DFT results

Q: What does DFT-r2SCAN give for ordered Sc0.25Al0.75N in Amm2 (pressure: 20 GPa)?
A: The maximum distance from Al to its first-shell neighbors is 1.902 Å and the ΔV/V_0 is -8.536 %.

Task: estimate the DFT-r2SCAN result for the cobalt aluminum germanide Co3Al2Ge2 in Immm ((100) in-plane biaxial strain of +1%).
Answer: maximum distance from Al to its first-shell neighbors 3.018 Å and (100) out-of-plane strain -0.694 %

Task: estimate the DFT-r2SCAN result for Al3 Ga1 N3 P1 in Amm2 (pressure: 6 GPa).
Answer: maximum distance from Al to its first-shell neighbors 1.999 Å and ΔV/V_0 -3.490 %

Task: estimate the DFT-HSE06 result for Al2 As5 B1 Ga1 In1 in Cm ((001) in-plane biaxial strain of +3%).
Answer: maximum distance from Al to its first-shell neighbors 2.533 Å and (001) out-of-plane strain -2.370 %